DFT results

Task: estimate the transition-state theory on rev-vdW-DF2//r2SCAN+rVV10 result for the reaction Si2H6(g) → SiH3* + SiH3* (dissociative adsorption) at the two atoms of one dimer (bare Si and bare Si) on Si(001)-(2×1) with all other surface sites capped by H (surface supercell of 2.36 nm²) (remark: r2SCAN+rVV10 missed its lab check on barriers).
Answer: log₁₀ of the first-order rate constant for reaction from the adsorbed state, in s⁻¹, at 800 °C 10.7 and log₁₀ of the first-order rate constant for reaction from the adsorbed state, in s⁻¹, at 1000 °C 11.1

Task: estimate the transition-state theory on HSE06-D3(BJ)//r2SCAN+rVV10 with a CCSD(T) cluster correction result for the reaction O-H* + SiMeCl3 → O-SiMeCl2* + HCl (first ligand exchange) on OH-terminated α-cristobalite SiO2(101) with 4.9 OH nm⁻² as single silanols (simulation cell of area 1.63 nm²) (remark: r2SCAN+rVV10 missed its lab check on barriers).
Answer: log10 of the first-order rate constant in s⁻¹ for barrier crossing from the adsorbed state at 300 °C 3.2 and log10 of the first-order rate constant in s⁻¹ for barrier crossing from the adsorbed state at 400 °C 4.4

Q: What does transition-state theory on RPBE//r2SCAN+rVV10 give for the reaction H* + H* → H2(g) (recombinative desorption) at the two atoms of one dimer (Si-H and Si-H) on hydrogen-passivated silicon (001) 2×1 surface with one Ge neighbour in the top layer, at the nearest equivalent site not bonded to the reaction site (surface supercell of 2.36 nm²) (remark: r2SCAN+rVV10 missed its lab check on barriers)?
A: The common logarithm of the reaction rate constant over the barrier (s⁻¹) at T = 400 °C is -5.1, the common logarithm of the reaction rate constant over the barrier (s⁻¹) at T = 600 °C is -0.8, the common logarithm of the reaction rate constant over the barrier (s⁻¹) at T = 800 °C is 1.9 and the common logarithm of the reaction rate constant over the barrier (s⁻¹) at T = 1000 °C is 3.7.